{"formula": "Pt5Ni4Cu", "sg": "P4/mmm", "xc": "OFR2", "N(E) within ~0.4 eV of E_F [states/eV per atom]": 1.233, "spin polarisation in the vicinity of the Fermi level [%]": -35.19, "max. atomic spin moment m_s [Bohr magnetons]": 0.806}
{"formula": "Sc3Rh", "sg": "Pnma", "xc": "DFT-HSE06", "N(E) within ~0.4 eV of E_F [states/eV per atom]": 0.669}
{"formula": "Mn3Fe8Si5", "sg": "Pm-3m", "xc": "optPBE-vdW", "N(E) within ~0.4 eV of E_F [states/eV per atom]": 0.667, "spin polarisation in the vicinity of the Fermi level [%]": 79.82, "max. atomic spin moment m_s [Bohr magnetons]": 2.518}
{"formula": "Ge7Si3C4", "sg": "Cm", "xc": "DFT-r2SCAN", "N(E) within ~0.4 eV of E_F [states/eV per atom]": 0.136}
{"formula": "LaB7C", "sg": "P-6m2", "xc": "DFT-r2SCAN", "N(E) within ~0.4 eV of E_F [states/eV per atom]": 0.360}
{"formula": "Yb4As3", "sg": "I-43d", "case": "neutral As vacancy, 28-atom cell", "xc": "DFT-PBEsol", "N(E) within ~0.4 eV of E_F [states/eV per atom]": 0.355}
{"formula": "CrNiMo2B2", "sg": "Pnc2", "xc": "BEEF-vdW", "N(E) within ~0.4 eV of E_F [states/eV per atom]": 0.712}
{"formula": "Ca2TiRh4As3", "sg": "P-4m2", "xc": "HSEsol", "N(E) within ~0.4 eV of E_F [states/eV per atom]": 0.411}
{"formula": "Sc4Pt3Ag", "sg": "R-3m", "xc": "optPBE-vdW", "N(E) within ~0.4 eV of E_F [states/eV per atom]": 0.735}
{"formula": "ZrMoSeTe3", "sg": "P3m1", "xc": "r2SCAN+SOC", "N(E) within ~0.4 eV of E_F [states/eV per atom]": 0.332}
{"formula": "Na2MgIrO4", "sg": "P2/m", "case": "N substituting for O (6-fold site), 12.5% N", "xc": "DFT-PBEsol", "N(E) within ~0.4 eV of E_F [states/eV per atom]": 0.335, "spin polarisation in the vicinity of the Fermi level [%]": 40.68, "net spin magnetic moment per cell [Bohr magnetons]": 1.005, "max. atomic spin moment m_s [Bohr magnetons]": 0.552}
{"formula": "Mg3ZnAl3Ge2", "sg": "P31m", "xc": "DFT (LDA)", "N(E) within ~0.4 eV of E_F [states/eV per atom]": 0.300}
{"formula": "Mg4Pd5Sn6", "sg": "Cm", "case": "Ag-on-Mg substitution (AgMg) (site 3 of 4), 1 in every 12 substituted", "xc": "DFT-r2SCAN", "N(E) within ~0.4 eV of E_F [states/eV per atom]": 0.378}
{"formula": "Nb2MoNi", "sg": "P4/mmm", "case": "Ta-on-Nb substitution (TaNb), 1 in every 16 substituted", "xc": "DFT-PBEsol", "N(E) within ~0.4 eV of E_F [states/eV per atom]": 0.889}
{"formula": "ScPt2Ga7", "sg": "Fmmm", "case": "Sn-on-Ga substitution (SnGa) (12-fold site), 1 in every 21 substituted", "xc": "r2SCAN+rVV10", "N(E) within ~0.4 eV of E_F [states/eV per atom]": 0.254}
{"formula": "YbCu4Al8", "sg": "Immm", "xc": "PBEsol+D3(BJ)", "N(E) within ~0.4 eV of E_F [states/eV per atom]": 0.237}
{"formula": "ScCu9Al2", "sg": "C2/m", "case": "neutral Al vacancy, 36-atom cell", "xc": "DFT-r2SCAN", "N(E) within ~0.4 eV of E_F [states/eV per atom]": 0.437}
{"formula": "CaTi2Ir3", "sg": "P4/mmm", "case": "neutral Ca interstitial (Ca_i), supercell of 54 atoms", "xc": "r2SCAN+SOC", "remark": "doubtful", "N(E) within ~0.4 eV of E_F [states/eV per atom]": 0.481}
{"formula": "Yb3Si5", "sg": "P31m", "case": "Sn-on-Si substitution (SnSi) (3-fold site), 1 in every 15 substituted", "xc": "revTPSS", "N(E) within ~0.4 eV of E_F [states/eV per atom]": 0.391}
{"formula": "TaNbWAl9", "sg": "Fmm2", "xc": "optB88-vdW", "N(E) within ~0.4 eV of E_F [states/eV per atom]": 0.329}
{"formula": "HfWMo2Si8", "sg": "Cmmm", "case": "neutral Si vacancy (VSi) (next to 1 Hf, 4 Mo and 5 Si), supercell of 24 atoms", "xc": "DFT-PBEsol", "N(E) within ~0.4 eV of E_F [states/eV per atom]": 0.410}
{"formula": "Ti3MnRh2", "sg": "P4/mmm", "case": "Mo-on-Ti substitution (MoTi) (14-fold site), 1 in every 12 substituted", "xc": "DFT-HSE06", "N(E) within ~0.4 eV of E_F [states/eV per atom]": 0.494}
{"formula": "LaPd2Al4Si", "sg": "P4/nmm", "case": "Au substituting for Pd (5-fold site), 1 in 8", "xc": "TM", "N(E) within ~0.4 eV of E_F [states/eV per atom]": 0.348}
{"formula": "Ti4VAl2C3", "sg": "R-3m", "case": "B-on-C substitution (B_C) (next to 3 Ti and 3 V), 1 in every 12 substituted", "xc": "DFT-PBEsol", "N(E) within ~0.4 eV of E_F [states/eV per atom]": 0.389}